BiSbSTe2 (space group R3m); LDA; E_f: -0.23 eV atom⁻¹
indium monosulfide (space group Fm-3m, No. 225); SCAN (remark: doubtful: it includes the strain energy of another functional's geometry); E_f: -0.51 eV atom⁻¹ [experiment: InS (Pnnm): formation enthalpy = -138.1 kJ/mol (298.15 K)]
Ni4PtCo3Si4 (space group Pm, No. 6); SevenNet-0 (machine-learned potential); E_f: -0.54 eV atom⁻¹
HgCdH3F (space group Amm2, No. 38); PBE+D3 (remark: doubtful: it includes the strain energy of another functional's geometry); E_f: -0.19 eV atom⁻¹
Al2B2N3P (space group Amm2, No. 38); MACE-MPA-0 (machine-learned potential); E_f: -0.53 eV atom⁻¹
CdSn5Se6 (space group Cmm2); LDA; E_f: -0.30 eV atom⁻¹
BiScO3 (space group Pnma); AM05 (remark: doubtful: it includes the strain energy of another functional's geometry); E_f: -2.41 eV atom⁻¹
ZnCuS2 (space group C2/m, No. 12); WC; E_f: -0.34 eV atom⁻¹
CrVLa2O6 (space group P4/mmm, No. 123); r²SCAN (remark: doubtful: it includes the strain energy of another functional's geometry); E_f: -3.20 eV atom⁻¹
Zr2PbBaO6 (space group Pmm2, No. 25); PBEsol; E_f: -2.97 eV atom⁻¹
ordered Ge0.75Si0.25 (space group R3m, No. 160); PET-MAD-S 1.6 (machine-learned potential); E_f: 0.01 eV atom⁻¹
SrTaRu2Si2 (space group P4mm); PBE; E_f: -0.29 eV atom⁻¹
TaSiC2 (space group P3m1, No. 156); PW91 (remark: doubtful: it includes the strain energy of another functional's geometry); E_f: -0.01 eV atom⁻¹
WMo3S3Te5 (space group Pm); r²SCAN (remark: doubtful: it includes the strain energy of another functional's geometry); E_f: -0.48 eV atom⁻¹
GeTeS4 (space group Cmmm, No. 65); MACE-MPA-0 (machine-learned potential); E_f: 0.13 eV atom⁻¹
MoTaCN (space group R3m, No. 160); WC (remark: doubtful: it includes the strain energy of another functional's geometry); E_f: -0.56 eV atom⁻¹
ordered ScIn0.5Ga0.5O3 (space group P-6m2, No. 187); PBE; E_f: -2.53 eV atom⁻¹
Al4Ga3PAs6 (space group Cm, No. 8); WC (remark: doubtful: it includes the strain energy of another functional's geometry); E_f: -0.40 eV atom⁻¹
GeBi2S2Te2 (space group Imm2, No. 44); PET-OMat-S (machine-learned potential); E_f: -0.12 eV atom⁻¹
SnCdLi (space group P63/mmc, No. 194); PBE+rVV10L (remark: doubtful: it includes the strain energy of another functional's geometry); E_f: -0.16 eV atom⁻¹
AlSc2N3 (space group Immm, No. 71); r²SCAN (remark: doubtful: it includes the strain energy of another functional's geometry); E_f: -1.86 eV atom⁻¹
PtMo3Te8 (space group Pmm2); optB86b-vdW (remark: doubtful: it includes the strain energy of another functional's geometry); E_f: -0.14 eV atom⁻¹
Ni9Ti2Zr (space group R-3m, No. 166); PBE; E_f: -0.46 eV atom⁻¹
Ta2S5 (space group C2/m); LAK (remark: doubtful: it includes the strain energy of another functional's geometry); E_f: -0.90 eV atom⁻¹